Simulation summary

formula & space group & functional & result \\
\hline
BaCaCu2Si2 & P-3m1 & PBEsol & elastic tensor component C$_{33}$ 72.98 GPa; elastic tensor component C$_{44}$ 33.19 GPa; Poisson's ratio (Hill) 0.297; longitudinal sound velocity v$_{l}$ (polycrystalline) 4.688 km/s; v$_{t}$ (polycrystal) 2.518 km/s; θ$_{D}$ from elastic constants 299.2 K \\
RbAgF$_{2}$ & R-3m & PET-MAD-S 1.6 (machine-learned potential) & formation energy from the elements -2.0 eV per atom \\